DFT results

- bare GaN(10-10), reaction AlMe3 → AlMe2* + Me* (dissociative adsorption), 0.99 nm² cell: r2SCAN+rVV10 ZPE correction to E$_{ads}$ (before reaction) 0.03 eV, ZPE contribution to the product energy relative to the separated reactants 0.07 eV
- fluorinated ($\bar{1}$11)-oriented slab of monoclinic ZrO$_2$ with 18.0 × 10¹⁴ fluorine atoms per cm², ligand transfer F* + TiCl4 → Cl* + TiFCl3, which hands Cl to a top Zr atom (originally bonded to 5 F and 3 O; already with 1 Cl in place of as many F), 1.33 nm² supercell: r2SCAN+rVV10 (remark: the starting surface has a lower form; the surface is metastable, as it has a lower form) zero-point energy correction to the pre-reaction adsorption energy 0.01 eV
- bare Cu$_2$O(111) slab, etch step CH2F2(g) → CH2F (on 1 Cu) + F (on 1 Cu), with the surface's Cu-Cu and Cu-Cu formed (CH2F2 breaking its C-F bond), cell area 1.24 nm²: r2SCAN+rVV10 (remark: the surface is metastable, as it has a lower form) ZPE correction to E$_{ads}$ (before reaction) 0.01 eV, ΔZPE_rxn (separated reactants → product) -0.06 eV
- α-cristobalite SiO2(101) with 4.9 single silanols per nm², reaction O-WCl4* + NH3 → O-WCl3(NH2)* + HCl (co-reactant's ligand exchange; following O-H* + WCl5 → O-WCl4* + HCl; the grafted W is bonded to one O and one OH of the surface), 1.63 nm² cell: r2SCAN+rVV10 ΔZPE_ads before reaction 0.13 eV, zero-point vibrational energy (ZPVE) correction to the reaction energy between separated reactants and separated products -0.09 eV